Computed values

We ran DFT-r2SCAN on Ti5C4N (Cmcm) and found that its bulk modulus B_0 is 272 GPa.